Simulation summary

Crystal	Symmetry	System	Functional	Remark	Result
2H-aluminum nitride	-	N-on-Al antisite defect (N_Al), charge -3, spin 1/2, about C1 symmetry, nucleus: Al with 5 N at 1.83 to 2.17 Å, 1.97 Å from the atom with the most spin	hybrid DFT (HSE06)	the isotropic part lacks core polarization	²⁷Al Fermi contact coupling A_iso -13.5 MHz; axial hyperfine coupling constant b of ²⁷Al with A∥ = a + 2b 0.48 MHz
NiAl	Pm-3m	dissolved Ga, rich limits set by the pure elements or spontaneous vacancies, ignoring other compounds	PBEsol on r²SCAN geometries	the same calculation in r2SCAN missed its lab check; this route is in doubt	Ni-rich equilibrium activation enthalpy of diffusion via V_Ni, with its most stable site as the zero of energy 6.36 eV; equilibrium activation energy Q for diffusion via Al vacancies in the Ni-rich limit, measured from its lowest-energy site 2.78 eV; equilibrium activation energy Q for diffusion via Ni vacancies in the Al-rich limit, measured from its lowest-energy site 3.01 eV; Al-rich equilibrium activation enthalpy of diffusion via V_Al, with its most stable site as the zero of energy 3.89 eV
HN(CH₃)₂ on (110)-oriented tetragonal MoSi₂ with a mixed Mo/Si terminating layer	-	-	rev-vdW-DF2	this method missed its lab check	surface binding energy of the adsorbate, Eb (negative if bound) -1.37 eV; ΔEf (vs. CH₄(g), NH₃(g), H₂(g)) 0.52 eV
aqueous conversion of [Cu(CHO2)(H2O)5]⁺ (octahedral, doublet, ligand bound by 1 carboxyl O) to [Cu(CHO2)(H2O)4]⁺ (square pyramidal, doublet, ligand bound by 1 carboxyl O)	-	balanced by liquid water; ligand, in any protonation state: formate	LC-ωPBE-D3(BJ)/SMD//B3LYP-D4 with no outer waters	not checked against measurements	standard free energy change ΔG° at 25 °C -6.0 kJ/mol
CaAuGa	Pnma	geometry optimized at the r²SCAN level, axis convention b < a < c	r²SCAN + Boltzmann transport with a constant mean free path	not checked against measurements	three-axis-averaged transverse orbital Δρ/ρ(0) at Bℓ = 100 T nm (ℓ the mean free path) 2.7 %; three-axis-averaged transverse orbital Δρ/ρ(0) at Bℓ = 1000 T nm (ℓ the mean free path) 51 %; relative resistivity change from orbital motion in a longitudinal magnetic field, averaged over three axes at Bℓ = 100 T nm 1.2 %; relative resistivity change from orbital motion in a longitudinal magnetic field, averaged over three axes at Bℓ = 1000 T nm 22 %
iridium–bismuth neutral-atom pair in isolation	-	lowest-energy state found, with respect to the isolated atoms	scalar-relativistic CCSD(T)	not checked against measurements	interaction energy at a separation of 0.45 Å 8289.1 eV; interaction energy at a separation of 0.9 Å 619.3 eV; interaction energy at a separation of 1 Å 389.7 eV; interaction energy at a separation of 1.1 Å 250.4 eV
gas-phase reaction Al(dmap)3 + H2O → Al(OH)(dmap)2 + Hdmap	-	dmap: 1-dimethylamino-2-propoxo	PBE0-D3(BJ)	not checked against measurements; the barrier from the reactants' complex may be much higher	one-step activation enthalpy at 298 K relative to the separated reactants 20.3 kJ/mol; S(TS) − ΣS(separated reactants) at 298 K and 1 bar, one step -175 J/(mol K)
HfRhSn	P-62m	crystal structure from r2SCAN	HSE06 + Boltzmann transport with a constant mean free path	not checked against measurements	three-axis-averaged transverse orbital Δρ/ρ(0) at Bℓ = 100 T nm (ℓ the mean free path) 1.3 %; three-axis-averaged transverse orbital Δρ/ρ(0) at Bℓ = 1000 T nm (ℓ the mean free path) 65 %; relative resistivity change from orbital motion in a longitudinal magnetic field, averaged over three axes at Bℓ = 100 T nm 0.83 %; relative resistivity change from orbital motion in a longitudinal magnetic field, averaged over three axes at Bℓ = 1000 T nm 35 %
TiN(100) (clean surface)	-	surface Ti atom (bonded to 5 N, and to N of the adsorbate; 0.1 Å below the adsorbate-free surface's top heavy atom) beside intact adsorbed NEt3, at a coverage of 0.86/nm²	r²SCAN on r²SCAN+rVV10 geometries	-	Ti Bader charge (ground state) 1.85 e; atoms-in-molecules (AIM) charge on Ti with the core vacancy present and its charge counted 1.47 e
alpha-cristobalite SiO₂ (101) surface, single silanol coverage 4.9 /nm²	-	reaction OH* + CF3COOH → O2CCF3* + H2O (surface group's replacement), 1.63 nm² supercell	HSE06-D3(BJ)//r²SCAN+rVV10	not checked against measurements	reactant adsorption energy (negative if bound) -0.86 eV; E_rxn (separated products vs. separated reactants) 0.05 eV; ΔE_rxn from the separated reactants to the separated products, at the most favourable site found 0.00 eV; reaction energy from separated reactants to adsorbed products, before desorption -0.43 eV; desorption energy of the gas-phase product 0.48 eV
amorphous In-Ga mixed oxide with a molar In-to-Ga ratio of 3:1	-	In atom (bonded to 6 O; 3.89 Å from the defect) at an O vacancy holding one H (charge -1; as H on metal; the missing O was bonded to 2 In and 2 Ga; nearest metals Ga at 2.0 Å, In at 2.2 Å, In at 2.4 Å, Ga at 2.5 Å and Ga at 3.3 Å)	DFT (r2SCAN)	not checked against measurements; a learned potential made the glass; it may ionize in a larger cell; metals trap two of the electrons, and in HSE06 such forms are almost never as stable as charge +1; includes a lasting rearrangement of the glass; without the cell's charged background, about 0.2 eV higher per unit of positive charge; with the core hole its sign may differ	In 1s XPS binding energy shift (initial-state approximation) referenced to the mean of all In sites in the defect-free film -0.10 eV; initial-state ΔBE(In 1s) vs. the same atom without the defect 0.20 eV
amorphous Al₂O₃ film surface with an areal OH density of 7.2/nm²	-	MoCl5 adsorbed on a full inhibitor layer of butanoic acid (bound by nPrCOOH + OH* → C4H7O2* + H2O; 4.5 per nm²), supercell area 1.11 nm², p_gas = 10 Pa	transition-state theory on rev-vdW-DF2//r²SCAN+rVV10	not checked against measurements; one patch of a glass that a learned potential made; the slab has a lower form; with estimated vibrations	log10(θ) at adsorption-desorption equilibrium for the intact molecule, 400 °C, reactions ignored -9.7
bare Ir(111)	-	Cl atom (in Cl2Ga; bonded to Ga) of reacted GaCl3 (split into Cl2Ga (on Ir) and Cl (on Ir)), coverage 0.98 per nm²	PBEsol ΔSCF on r²SCAN+rVV10 geometries	its lab check passed, but had no case like this; other products may be lower	Cl 2p3/2 binding energy (referenced to the Fermi level, calibrated to one measured line) 198.07 eV
β-gallium(III) oxide	-	interstitial H atom complexed with a N dopant on an O site (Hᵢ–N_O), charge +1, spin 1/2, on the O site with 3 Ga at a mean 1.87 Å, about C1 symmetry, nucleus: Ga with 3 O at 1.80 to 1.94 Å and 1 N at 1.87 Å, 1.87 Å from the atom with the most spin	DD-PBE0 on HSE06 geometries	this charge is never the stable one; the isotropic part lacks core polarization	A_iso(⁶⁹Ga) -140 MHz; anisotropic part (A∥ − a_iso)/2 of the ⁶⁹Ga hyperfine interaction 3.05 MHz
solid Zr(C7H7)2Cl2 (C7H7 has SMILES C=Cc1cc[cH-]c1)	-	molecular crystal, space group C2/c, 2 formula units per primitive cell	r²SCAN-D4//rev-vdW-DF2	the same calculation in rev-vdW-DF2 missed its lab check on differences between like compounds; melting and decomposition are ignored; this method overstates metal-organics' vapor pressures, on average over tenfold	log₁₀[p_vap(25 °C)/Pa] -2.7; log₁₀[p_vap(125 °C)/Pa] 2.2; log₁₀[p_vap(175 °C)/Pa] 3.8; log₁₀[p_vap(225 °C)/Pa] 5.1; sublimation temperature at 1 Torr vapor pressure 396 K
MoF₅* + AlH₂* → MoF₄* + AlH₂F* on Mo(110)	-	-	optB88-vdW//rev-vdW-DF2	the same calculation in rev-vdW-DF2 missed its lab check	Ea relative to separately adsorbed reactants 0.25 eV
amorphous Ga-Zn oxide (Ga:Zn = 5:1)	-	O atom (bonded to 2 Ga and 1 Zn; 3.03 Å from the defect) at an O vacancy holding one H (charge +1; as H on metal; the missing O was bonded to 2 Ga and 2 Zn; nearest metals Ga at 1.9 Å, Zn at 2.0 Å, Zn at 2.3 Å, Ga at 2.4 Å and Ga at 3.2 Å)	DFT (r2SCAN)	such values missed their lab check; a learned potential made the glass	¹⁷O C_Q 3.57 MHz; EFG asymmetry parameter η 0.68
hydrolysis of the Ge–O bond of GeF₃-OSiH₃ (a cluster model of SiGe oxide) in aqueous solution	-	associative mechanism, in pure water, 3 extra water molecules treated explicitly	ωB97M-V/SMD//B3LYP-D4	this method missed its lab check; no saddle was found, so a constrained structure stands in for it	relative Gibbs energy of TS1 (Ge-O formation, 25 °C, separated reactants taken as zero) 25.0 kJ/mol
gaseous CBr3	-	name: tribromomethyl radical	binary-encounter-Bethe (BEB) theory on Hartree-Fock orbitals with an ωB97M-V threshold	not checked against measurements	total electron-impact ionization cross section Q_ion(10 eV) 0.220 Å²; total electron-impact ionization cross section Q_ion(12 eV) 0.592 Å²; total electron-impact ionization cross section Q_ion(15 eV) 2.55 Å²; total electron-impact ionization cross section Q_ion(20 eV) 5.81 Å²; total electron-impact ionization cross section Q_ion(30 eV) 9.89 Å²; total electron-impact ionization cross section Q_ion(50 eV) 12.8 Å²
clean ruthenium (0001) surface	-	reaction MoCl5 → MoCl4* + Cl* at a full inhibitor layer of aniline (bound by aniline → C6H6N* + ½ H2; 1.9 per nm²), less one molecule per cell,, surface cell area 1.57 nm²	rev-vdW-DF2//r²SCAN+rVV10	not checked against measurements; an unconfirmed saddle; other bonds change too	TS energy relative to separated reactants -5.34 eV; transition-state energy relative to the adsorbed state 0.11 eV; change in transition-state energy on inhibition, inhibited minus uninhibited, most favourable site on each surface -0.26 eV
TaN(001)/a-HfO₂/TaN(001) MIM structure	-	model's 26 Ta atoms bonded to six N in the electrode in a stack	PBEsol on r²SCAN geometries	atoms' shifts narrowly missed their lab check; one small model of the interface	initial-state ⟨ΔEB⟩ of Ta 4f referenced to the mean line inside the electrode -0.09 eV; minimum Ta 4f initial-state CLS with respect to the average line position in the electrode interior -0.43 eV; maximum initial-state contribution to the Ta 4f binding-energy shift, measured from the mean line inside the electrode 0.27 eV
HCOOH on Rh(211)	-	-	detailed balance with unit sticking on r²SCAN+rVV10//rev-vdW-DF2	the same calculation in rev-vdW-DF2 missed its lab check on binding energies; the slab's lower magnetic state isn't used	log10(kd/s⁻¹) for desorption at 200 °C 3.9; log10(kd/s⁻¹) for desorption at 300 °C 6.0; log10(kd/s⁻¹) for desorption at 400 °C 7.5
Al(C₂H₅)₃* → Al(C₂H₅)₂* + C₂H₅* on the Al/Sc-terminated Al₃Sc(111) surface with 16.4 preadsorbed Al atoms/nm²	-	supercell area of 1.16 nm²	harmonic transition-state theory on rev-vdW-DF2	this method missed its lab check on clean surfaces' barriers; may be too fast, as any rise to the separated fragments isn't counted	log10 of the reactive sticking coefficient at 300 °C 0.0
gas-phase reaction YCl2(hmds) → YCl2 + hmds	-	hmds: bis(trimethylsilyl)amido	a collision-limit estimate on CCSD(T)//PBE0-D3(BJ)	not checked against measurements	upper bound on log10(k∞/s⁻¹) at 200 °C -35.2; upper bound on log10(k∞/s⁻¹) at 300 °C -25.3; upper bound on log10(k∞/s⁻¹) at 400 °C -18.3
gaseous IrF5⁺	-	quartet, cation of: iridium pentafluoride	ωB97M-V//ωB97X-D3(BJ)	the doublet is spin-contaminated, so the true gap may differ much	E_elec(S = 1/2) − E_elec(S = 3/2) 0.46 eV
amorphous In-Ga-Zn oxide (In:Ga:Zn = 4:1:1)	-	O atom (bonded to 3 In; 3.66 Å from the defect) at an O vacancy (charge +2; the missing O was bonded to 4 In; nearest metals In at 2.2 Å, In at 2.2 Å, In at 2.7 Å, In at 3.4 Å and In at 3.7 Å)	DFT (r2SCAN)	such values missed their lab check; a learned potential made the glass; includes a lasting rearrangement of the glass	¹⁷O C_Q 4.36 MHz; EFG asymmetry parameter η 0.49
InGaZnO₄ in the amorphous state	-	O atom (neighbours Zn at 1.98 Å (which has 5 O), In at 2.04 Å (5 O), In at 2.14 Å (5 O)), melt-quench model no. 1, without defects, 1 eV smearing, energy calibration from the experimental ZnO peak position	r²SCAN with a full core hole	not checked against measurements; a learned potential made the glass	σ_peak (O K-edge absorption, 1st of 2 peaks) 0.63 Mb; peak absorption cross section at the oxygen K edge (2nd peak out of 2) 1.04 Mb
aqueous cleavage of the Si-H bond of Si(AsH2)(SiH3)(OH)-H (a cluster model of silicon with arsenic) by OH⁻	-	3 additional explicit H₂O, etchant at 1 mol L⁻¹, associative reaction path	r²SCAN-D4/SMD//B3LYP-D4	this method missed its lab check; in ωB97M-V/SMD it lies below a neighboring minimum, so is no barrier from that side	ΔG(TS3, H transfer) vs. separated reactants at 25 °C 6.0 kJ/mol
a Ga dangling bond (backed by three N) with Ge in place of the Ga near the interface of SiO2 on the polar faces of GaN	-	0.7 Å into the GaN from interface 1, the Ga face, (0001), of GaN against SiO2	DFT (r2SCAN)	one site in one model; the same calculation in HSE06 missed its lab check	trap energy ET − EV for the +2/+1 transition, with respect to the GaN valence band 0.52 eV; trap energy ET − EV for the +1/0 transition, with respect to the GaN valence band 1.29 eV
gas-phase reaction GeBr4 + H2O → GeBr3(OH) + HBr	-	-	ωB97M-V//PBE0-D3(BJ)	not checked against measurements	enthalpy of reaction at 298 K 35.1 kJ/mol; ΔG_rxn at 298 K and 1 bar 28 kJ/mol; ΔG_rxn at 500 K and 1 bar 22 kJ/mol; ΔG_rxn at 700 K and 1 bar 16 kJ/mol
oxygen vacancy with incorporated hydrogen near the interface of amorphous SiO₂ on amorphous InGaZnO₄, model 2	-	within non-crystalline InGaZnO₄, 3.2 Å from interface no. 1	hybrid DFT (HSE06)	one site in one model; a nearby site is lower; a lower state of another sort isn't counted; a lower structure may be missing; the passivant doesn't stay bonded at the defect; includes a wider rearrangement of the stack; an unsure charge correction; not checked against measurements	passivation energy with respect to molecular H₂ for EF at midgap of amorphous InGaZnO₄ (exothermic < 0) -3.36 eV
GaAs (001) (beta2(2x4) reconstruction, otherwise clean)	-	reaction H* → H(g) (desorption of a radical) at a surface Ga atom at the trench's edge, adjacent to a bare arsenic site, in-plane cell area 2.55 nm²	RPBE//r²SCAN+rVV10	not checked against measurements	E_des 1.58 eV